DFT results

aqueous [WO3(H3SiO4)]⁻, tetrahedral, singlet, ligand bound by 1 O, protonated at O ×3; ligand, in any protonation state: silicate | B3LYP-D4/C-PCM with 12 explicit outer waters | mean bond length from W to the ligand's O 1.877 Å | mean bond length from W to oxo 1.767 Å | number of hydrogen bonds donated to the outer waters 3 | number of hydrogen bonds accepted from the outer waters 7
[WO(O2)2(OH)2]²⁻(aq), pentagonal bipyramidal, singlet, ligand bound by 4 O; ligand, in any protonation state: peroxide | B3LYP-D4/C-PCM with 12 explicit outer waters | mean bond length from W to the ligand's O 1.986 Å | mean bond length from W to oxo 1.736 Å | mean bond length from W to hydroxide 2.079 Å | number of hydrogen bonds donated to the outer waters 1 | number of hydrogen bonds accepted from the outer waters 8